At the optB88-vdW level, Y₄N₃ [I4/mmm] shows a calculated band gap of 0.00 eV.
According to optB88-vdW, 3R-WSe2 [R3m] has a calculated band gap of 1.05 eV. In experiments on WSe2 (P63/mmc), the band gap is 1.2 eV (indirect).
According to HSE06+D3(BJ), SnSTe [P6₃mc] (+2% uniaxial deformation along [11̄00]) has a calculated band gap of 0.00 eV.
According to HSE06+D3(BJ), Na₂HOCl [P4mm] has a calculated band gap of 5.73 eV.
According to LDA, La₂STeH₂ [P3̄m1] has a calculated band gap of 1.65 eV.
According to AM05, WAl [P4/nmm] has a calculated band gap of 0.00 eV.
At the WC level, spinel cadmium aluminate (+4.5% shear, axes [110] and [001]) shows a calculated band gap of 2.54 eV.
At the HSE06 level, PbGeO₄ [P4̄2₁m] shows a calculated band gap of 1.08 eV.
At the HSE06 level, silicon carbide [P4₂/mnm] (ε_biax = -0.8% in the (001) plane) shows a calculated band gap of 3.03 eV. In the lab, unstrained SiC (α (hexagonal), P63mc) shows a band gap of 2.9 eV.
According to HSE06, Nb₂TiN [P4/nmm] has a calculated band gap of 0.00 eV.
According to PBEsol, Pd₂CoSi₆ [P3̄m1] has a calculated band gap of 0.00 eV.
At the LDA level, Al₉NbTaTi [Fmm2] shows a calculated band gap of 0.00 eV.
At the HSE06 level, CdMg₂O₃ [Pmmm] shows a calculated band gap of 2.69 eV.
According to PBEsol, InSc₂Ag [Pmmm] has a calculated band gap of 0.00 eV.
At the AM05 level, VPt2Al [Fm-3m] shows a calculated band gap of 0.00 eV.
According to sX-LDA, aluminum nitride [F4̄3m] (-1.5% strain along [111], no Poisson relaxation) has a calculated band gap of 4.25 eV. Experimentally, unstrained AlN (zincblende, F-43m) has a band gap of 5.34 eV.